According to PET-MAD-S 1.6 (machine-learned potential), CsHgBr3 [Pm-3m] (-3% uniaxial strain along [111]) has an E(ε) − E(0) of 3.011 meV/atom and a uniaxial stress (+ tensile, − compressive) of -0.908 GPa.